First-principles data

When the point defect Ti_i (q = 0) in CGaTi3 (space group Cmmm) (30-atom host supercell) is calculated with r²SCAN (remark: doubtful: the average over energy may be far from the value at the Fermi level itself, and can even change the other way), the density of states N(E) averaged over approximately E_F ± 0.4 eV is 0.637 states/eV per atom.
When a (10-11) film of SnV (around 8 angstroms thick, outermost tin swapped out for indium) is calculated with PBEsol, the work function is 4.0 eV.
We ran SOGGA on a (11-20) slab of BaCaGaIr (space group R3m) (8.6 Å thin film) (remark: doubtful: it includes the strain energy of another functional's geometry) and found that its surface energy per unit area is 0.7 J/m².
We ran HISS on Au5CuBi4 (space group I4) and found that its calculated band gap E_g is 0.0 eV.